Simulation summary

r2SCAN+rVV10 run on Cs2PbF6 (space group P-3m1), at 3 GPa finished: volume = 18 Å³/atom
non-SCC DFTB (tight binding) run on 15R-silicon carbide (space group R3m), +1.6% (11-20) biaxial strain (remark: without LO-TO splitting) finished: highest zone-center phonon frequency = 726 cm-1; vs measured: unstrained SiC (15R, R3m): highest zone-centre phonon 965 cm⁻¹ (Raman)
PBEsol run on KCu2As2 (space group I4/mmm) finished: bulk modulus = 69 GPa
r2SCAN run on BaZnCd3 (space group I4mm) finished: density = 6.723 g/cm³, mean distance to the nearest neighbour = 2.943 Å, lattice constant a = 4.708 Å, lattice constant c = 12.03 Å, mean distance from the Cd site to its first shell of neighbours = 2.878 Å
HSE06 run on Ca2SrZn (space group P4mm) finished: formation energy = -0.1 eV/atom
r2SCAN run on K2PdS2 (space group Cmc21) (remark: without LO-TO splitting) finished: highest zone-center phonon frequency = 324 cm-1
PBEsol run on Au3Cr (space group Pm-3m) finished: elastic Debye temperature = 172.8 K
HSE06 run on Al2LaPtZn (space group I4mm), at the lattice parameters of SrPtZnAl2 finished: density of states within about 0.2 eV of the Fermi level = 0.503 states/eV per atom